DFT results

formula  theory  remark  conduction-band offset (SrSnO3 minus SrSn0.5Ti0.5O3) [eV]
SrSn0.5Ti0.5O3/SrSnO3 on PrScO3(001)  a dielectric-dependent hybrid with spin–orbit coupling  this method failed a lab check: barrier for electrons  -1.105